Simulation summary

We ran LDA on 2L α-In2Se3 (tetrahedral sides inward, AcBbA/BcCaB → AcBbA/CaAbC sliding) (under a vertical pressure of 0.5 GPa, sites lettered from the bottom, anions in capitals) (remark: the same calculation in r2SCAN+rVV10 missed its lab check; a layer's own planes slip at some shifts, so it may keep its form only by symmetry) and found that its Frenkel–Kontorova width of a shear-type domain wall is 2.89 nm.

We ran optB86b-vdW on bilayer MoSe2 (0° twist, sliding from AbA BcB to AbA CaC) (under a vertical pressure of 8 GPa, sites lettered from the bottom, anions in capitals) (remark: the same calculation in r2SCAN+rVV10 missed its lab check; sensitive to the choice of valence shells) and found that its Frenkel–Kontorova width of a shear-type domain wall is 1.90 nm.

When parallel-stacked bilayer InSe switched from AbbA BccB to AbbA CaaC by interlayer sliding (at -4% biaxial strain, sites lettered from the bottom, anions in capitals) is calculated with r2SCAN+rVV10 (remark: this method missed its lab check), the Frenkel–Kontorova width of a shear-type domain wall is 4.08 nm.

When bilayer MoS2 (0° twist, sliding from AbA BcB to AbA CaC) (at -1% biaxial strain, sites lettered from the bottom, anions in capitals) is calculated with rev-vdW-DF2 (remark: the same calculation in r2SCAN+rVV10 missed its lab check; sensitive to the choice of valence shells), the Frenkel–Kontorova width of a shear-type domain wall is 3.99 nm.